crystal, symmetry, functional, electron density of states mass [m_e], effective density of conduction states at 300 K [per cm³], distance to the next conduction band [eV], hole mass [m_e], hole density of states mass [m_e], effective density of valence states at 300 K [per cm³]
trigonal Ca2SrP2, "P-3m1, no. 164", r²SCAN+rVV10, 1.7, 5.6e+19, 1.05, 1.2, 1.8, 5.9e+19
monoclinic BaV2O4(SeO3)2·H2O, "P2_1/c, no. 14", r2SCAN meta-GGA, 4.1, 2.1e+20, 0.00, 11, 11, 9.2e+20
trigonal Mg4ZnO6H2, "P-3m1, no. 164", r²SCAN+rVV10, 0.40, 6.3e+18, 0.69, 3.2, 5.5, 3.2e+20
monoclinic La2BaGe2S8, "Cc, no. 9", r²SCAN+rVV10, 2.6, 1.1e+20, 0.00, 4.6, 9.9, 7.8e+20